- glassy SiO2-B2O3-MgO-Al2O3 (13.6 mol% MgO, 9.6 mol% B2O3 and 3.4 mol% Al2O3, balance SiO2): r²SCAN with HSE06's shift (remark: a learned potential made the glass) calculated Tauc gap energy ET 7.04 eV, refractive index at 633 nm 1.517